HCOOH* → HCOO* + H* on Ru(10-15) with 1.2 2,4-dimethylpentadienyl ligands per nm² preadsorbed, 1.69 nm² cell, dmpd: 2,4-dimethylpentadienyl
functional: harmonic transition-state theory on r2SCAN+rVV10//rev-vdW-DF2
remark: the same calculation in rev-vdW-DF2 missed its lab check on clean surfaces' barriers
log10 of the forward rate coefficient in s⁻¹ at 200 °C: 11.1
log10 of the forward rate coefficient in s⁻¹ at 300 °C: 11.6
log10 of the forward rate coefficient in s⁻¹ at 400 °C: 12.0
log10 kb (s⁻¹ per site, unit coverages) at 300 °C: -1.1

reaction Rh(hfac)(CO)2* → Rh(hfac)(CO)* + CO* on Rh(211) precovered with 1.1 hfac per nm², 1.78 nm² cell, hfac: hexafluoroacetylacetonate
functional: harmonic transition-state theory on rev-vdW-DF2
remark: this method missed its lab check on clean surfaces' barriers; may be too fast, as any rise to the separated fragments isn't counted
log10 of the forward rate coefficient in s⁻¹ at 200 °C: 11.7
log10 of the forward rate coefficient in s⁻¹ at 300 °C: 12.0
log10 of the forward rate coefficient in s⁻¹ at 400 °C: 12.1
log₁₀ of the reaction probability per gas-surface collision at 300 °C, without blocking by the layer: 0.0